{"formula": "gaseous Ru(thd)2(CO)2", "case": "thd: 2,2,6,6-tetramethyl-3,5-heptanedionato", "xc": "PBE0-D3(BJ)", "shortest Ru-O distance (centre to ligand) [Å]": 2.039, "longest Ru-O distance (centre to ligand) [Å]": 2.049, "Ru-C distance (centre to ligand) [Å]": 1.862, "intrinsic atomic orbital charge on the central Ru [e]": 0.93, "Bader charge on the central Ru [e]": 1.41}
{"formula": "gaseous Ru(acac)2(CO)2", "case": "name: bis(acetylacetonato)dicarbonylruthenium", "xc": "ωB97X-D3(BJ)", "shortest Ru-O distance (center to ligand) [Å]": 2.049, "longest Ru-O distance (center to ligand) [Å]": 2.061, "Ru-C distance (center to ligand) [Å]": 1.879, "C-Ru-C angle [degrees]": 92, "smallest C-Ru-O angle [degrees]": 91, "largest C-Ru-O angle [degrees]": 175}
{"formula": "gaseous RuO2(OH)⁻", "case": "singlet, anion of: hydroxodioxoruthenium", "xc": "ωB97X-D3(BJ)", "shortest Ru-O distance (center to ligand) [Å]": 1.677, "longest Ru-O distance (center to ligand) [Å]": 1.946, "smallest O-Ru-O angle [degrees]": 112, "largest O-Ru-O angle [degrees]": 135}
{"formula": "gaseous Ru(dmae)3", "case": "dmae: 2-dimethylaminoethoxo", "xc": "PBE0-D3(BJ)", "shortest Ru-O distance (centre to ligand) [Å]": 1.964, "longest Ru-O distance (centre to ligand) [Å]": 2.019, "shortest Ru-N distance (centre to ligand) [Å]": 2.189, "longest Ru-N distance (centre to ligand) [Å]": 2.288, "intrinsic atomic orbital charge on the central Ru [e]": 1.06, "Bader charge on the central Ru [e]": 1.44}
{"formula": "gaseous RuO3F", "case": "name: fluorotrioxoruthenium", "xc": "ωB97X-D3(BJ)", "shortest Ru-O distance (center to ligand) [Å]": 1.650, "longest Ru-O distance (center to ligand) [Å]": 1.691, "Ru-F distance [Å]": 1.839, "smallest F-Ru-O angle [degrees]": 99, "largest F-Ru-O angle [degrees]": 109, "smallest O-Ru-O angle [degrees]": 108}
{"formula": "gaseous RuO4⁺", "case": "doublet, cation of: ruthenium tetroxide", "xc": "ωB97X-D3(BJ)", "shortest Ru-O distance (center to ligand) [Å]": 1.628, "longest Ru-O distance (center to ligand) [Å]": 1.733, "smallest O-Ru-O angle [degrees]": 99, "largest O-Ru-O angle [degrees]": 112}
{"formula": "gaseous RuO(OH)2", "case": "name: dihydroxooxoruthenium", "xc": "ωB97X-D3(BJ)", "remark": "a ground state's spin is unsure", "shortest Ru-O distance (center to ligand) [Å]": 1.653, "longest Ru-O distance (center to ligand) [Å]": 1.861, "smallest O-Ru-O angle [degrees]": 119, "largest O-Ru-O angle [degrees]": 120}
{"formula": "gaseous RuO3F2", "case": "name: difluorotrioxoruthenium", "xc": "ωB97X-D3(BJ)", "shortest Ru-O distance (center to ligand) [Å]": 1.631, "longest Ru-O distance (center to ligand) [Å]": 1.685, "Ru-F distance (center to ligand) [Å]": 1.887, "F-Ru-F angle [degrees]": 171, "smallest F-Ru-O angle [degrees]": 88, "largest F-Ru-O angle [degrees]": 94}
{"formula": "gaseous Ru(acac)2(CO)⁻", "case": "doublet, anion of: bis(acetylacetonato)(carbonyl)ruthenium", "xc": "ωB97X-D3(BJ)", "shortest Ru-O distance (center to ligand) [Å]": 2.078, "longest Ru-O distance (center to ligand) [Å]": 2.311, "Ru-C distance (center to ligand) [Å]": 1.805, "smallest C-Ru-O angle [degrees]": 93, "largest C-Ru-O angle [degrees]": 174, "smallest O-Ru-O angle [degrees]": 83}
{"formula": "gaseous Ru(tfac)3", "case": "tfac: trifluoroacetylacetonato", "xc": "PBE0-D3(BJ)", "shortest Ru-O distance (centre to ligand) [Å]": 1.991, "longest Ru-O distance (centre to ligand) [Å]": 2.013, "intrinsic atomic orbital charge on the central Ru [e]": 1.28, "Bader charge on the central Ru [e]": 1.72}